Calculated properties

| Formula | Symmetry | Case | Method | Remark | Result |
|---|---|---|---|---|---|
| amorphous indium gallium zinc oxide with an atomic ratio of In:Ga:Zn = 1:4:1 | - | O atom (bonded to 1 In and 2 Ga; 2.94 Å from the defect) at an O vacancy (charge +2; the missing O was bonded to 3 Ga; nearest metals Ga at 1.8 Å, Ga at 2.1 Å, Ga at 2.3 Å, In at 2.8 Å and Ga at 3.3 Å) | DFT-r2SCAN | not checked against measurements; a learned potential made the glass; includes a lasting rearrangement of the glass; without the cell's charged background, about 0.2 eV higher per unit of positive charge; with the core hole its sign may differ | initial-state O 1s core-level binding energy shift relative to the O average in the defect-free film -0.06 eV; initial-state chemical shift of the O 1s XPS binding energy from the same atom's defect-free value 0.14 eV |
| amorphous InGaZnO4 | - | In atom (bonded to 5 O; to 6 O without the defect; 2.51 Å from the defect) at an O vacancy (charge +2; the missing O was bonded to 3 In and 1 Zn; nearest metals In at 2.2 Å, In at 2.4 Å, Zn at 2.5 Å, In at 2.5 Å and Zn at 3.1 Å) | HSE06 on r2SCAN geometries | such values missed their lab check, which had only other elements; a learned potential made the glass | QCC C_Q for In-115 277 MHz |
| methylated amorphous SiO2 (a model of SiOCH), with 2.8 Si-CH3 and 1.4 OH per nm² | - | TiI4 adsorbed, 1.45 nm² cell | rev-vdW-DF2//r2SCAN+rVV10 | not checked against measurements; one patch of a glass that a learned potential made; the slab may have a lower form | adsorption energy for molecular (undissociated) adsorption, negative if favourable -0.54 eV |
| 2H-MoSe2 (P63/mmc) with As on 1% of the Se sites (3.2×10²⁰ cm⁻³) | - | bulk layered crystal, periodic array of neutral dopants, at the undoped r2SCAN+rVV10 lattice, no spin-orbit coupling | LAK on r2SCAN+rVV10 geometries | the same calculation in HSE06 missed its lab check | calculated doping-induced band gap change between the host-like band edges -0.030 eV |
| clean NiAl(110) | - | surface Ni atom (bonded to 6 Al and 4 Ni, and to W of the adsorbate; 0.1 Å below the adsorbate-free surface's top heavy atom) beside reacted W(CO)6 (split into C5O5W (on Al and Ni) and CO (on Ni)), coverage 1.08 per nm² | PBEsol ΔSCF on r2SCAN+rVV10 geometries | its lab check passed, but had no case like this; other products may be lower | BE(Ni 2p3/2) relative to the Fermi edge with single-line experimental calibration 852.57 eV; Ni 2p3/2 CLS relative to the substrate component -0.30 eV |
| Mo((CH3)3CN)2(N(CH3)2)2(NH2) adsorbed on Mo/N-terminated β-Mo2N(001) | - | - | rev-vdW-DF2 | - | length of the longest C-N bond within the adsorbed species 1.48 angstrom; d(C–H) in the adsorbate 1.15 angstrom |
| amorphous indium gallium zinc oxide with an atomic ratio of In:Ga:Zn = 2:1:1 | - | O atom (bonded to 2 In and 2 Ga; to 2 In and 1 Ga without the defect; 2.78 Å from the defect) at an O vacancy holding one H (charge -1; as H on metal; the missing O was bonded to 2 In and 2 Zn; nearest metals Zn at 1.5 Å, Zn at 2.1 Å, In at 2.5 Å, In at 2.5 Å and In at 2.9 Å) | DFT-r2SCAN | such values missed their lab check; a learned potential made the glass; it may ionize in a larger cell; metals trap two of the electrons, and in HSE06 such forms are almost never as stable as charge +1; includes a lasting rearrangement of the glass | ¹⁷O quadrupole coupling C_Q (eQV_zz/h) -2.87 MHz; asymmetry η_Q of the quadrupole coupling tensor 0.40 |
| the reaction CNH2* → NH2* + C* on Si-terminated MnP-type RhSi(011) (axes b < a < c) | - | - | rev-vdW-DF2 | this method missed its lab check | activation energy from the adsorbed reactant 1.39 eV |
| H-covered Si(110) with one adatom bound to each topmost Si | - | etch step (*Si)(*SiH)2SiF + HF(g) + HF(g) → (*SiH)2SiF2 + *SiH + HF(g) (HF breaking the Si-Si back bond, with a second HF as the proton's relay), 1.25 nm² cell | RPBE//r2SCAN+rVV10 | not checked against measurements | total adsorption energy of the two co-adsorbed reactants (negative for exothermic adsorption) -0.31 eV; net energy change from isolated reactants to isolated products -0.65 eV; ΔE_rxn from isolated reactants to adsorbed products (before desorption) -0.73 eV; desorption energy E_des of the volatile product 0.08 eV |
| an extra Mo atom in amorphous HfSiO4 | - | charge +4, mean over cells' lowest sites | DFT-r2SCAN | this method missed its lab check; a learned potential made the glass | shortest interatomic distance from Mo 1.89 angstrom |
| fragmentation Ta(NH)I2(a) → TaI2(a) + NH(a) on (10-11)-oriented ε-TaN with nitrogen termination | - | - | harmonic transition-state theory on RPBE//rev-vdW-DF2 | the saddle has no imaginary mode on a rigid slab | log10(k_1/s⁻¹), forward step, T = 200 °C 0.8; log10(k_1/s⁻¹), forward step, T = 300 °C 2.8; log10(k_1/s⁻¹), forward step, T = 400 °C 4.3; lg(k_rev/s⁻¹) at 300 °C, site-normalised, unit coverages 8.0 |
| amorphous In-Ga-Zn oxide (In:Ga:Zn = 1:1:4) | - | Zn atom (bonded to 4 O; 3.82 Å from the defect) at interstitial H (charge -1; as a hydroxyl; nearest metals Ga at 2.5 Å, Zn at 2.7 Å, In at 2.8 Å, Ga at 3.4 Å and Zn at 3.6 Å) | LAK on r2SCAN geometries | such values missed their lab check; a learned potential made the glass; metals trap two of the electrons, and in HSE06 such forms are almost never as stable as charge +1; includes a lasting rearrangement of the glass; the sign means little, as η is near 1 | QCC C_Q for Zn-67 25.7 MHz |
| hexagonal ReB2 | P63/mmc | - | DFT-HSE06 | not checked against measurements | total Fermi surface area, summed over both spins 26.3 Å⁻²; v_F (Fermi-surface average) 10.0 ×10⁵ m/s; N(E_F) 0.163 states/(eV atom) |
| hexagonal Ru | P63/mmc | vacancy (VRu) | DFT-r2SCAN | not checked against measurements | ΔV_m (c axis) 2.6 Å³; Vineyard attempt frequency along c 32 THz; absolute value of the imaginary vibrational frequency at the transition state for the jump along the c axis 4.6 THz |
| elementary reaction Ti(CH3C(CH2)CH3)Cl3* → TiCl3* + CH3C(CH2)CH3* on the Al termination of Al3Ti(110) | - | - | harmonic transition-state theory on rev-vdW-DF2 | this method missed its lab check on barriers; the barrier may be far too high, as the path may not begin at the reactant's lowest pose | log10(k_1/s⁻¹), forward step, T = 200 °C 7.3; log10(k_1/s⁻¹), forward step, T = 300 °C 8.5; log10(k_1/s⁻¹), forward step, T = 400 °C 9.3; lg(k_rev/s⁻¹) at 300 °C, site-normalised, unit coverages 7.5 |
| a-Al2O3 with a surface OH coverage of 7.2 per nm² | - | reaction O-H* + MoO2Cl2 → O-MoO2Cl* + HCl at a full inhibitor layer of pyrrole (bound by pyrrole + OH* → C4H4N* + H2O; 2.7 per nm²), 1.11 nm² cell, gas at 10 Pa | transition-state theory on optB88-vdW//r2SCAN+rVV10 | not checked against measurements; one patch of a glass that a learned potential made; the slab has a lower form; with estimated vibrations | base-10 logarithm of the per-site net rate in s⁻¹ at 250 °C, assuming no competing reactions -0.5; base-10 logarithm of the per-site net rate in s⁻¹ at 400 °C, assuming no competing reactions -0.5; base-10 logarithm of the per-site net rate in s⁻¹ at 550 °C, assuming no competing reactions -0.5 |